When a substitutional manganese impurity at the aluminum site in α-Al2O3 (space group No. 167) (charge +1, spin 3/2, about C3 symmetry, nucleus: Al with 6 O at 1.85 to 1.97 Å, 3.49 Å from the atom with the most spin, mean of 3 alike) is calculated with r2SCAN on HSE06 geometries (remark: the isotropic part lacks core polarization), the isotropic hyperfine parameter a for ²⁷Al is 1.03 MHz and the axial part b of the aluminum-27 hyperfine interaction (A∥ = A_iso + 2b) is 0.53 MHz.
When a substitutional zirconium impurity at the aluminum site complexed with a substitutional magnesium impurity at the aluminum site in wurtzite AlN (space group No. 186) (charge -1, spin 1/2, about Cs symmetry, nucleus: Al with 4 N at 1.87 to 1.88 Å, 2.96 Å from the atom with the most spin, mean of 2 alike) is calculated with PBEsol on HSE06 geometries (remark: the isotropic part lacks core polarization), the isotropic hyperfine parameter a for ²⁷Al is 17.2 MHz and the axial part b of the aluminum-27 hyperfine interaction (A∥ = A_iso + 2b) is 0.60 MHz.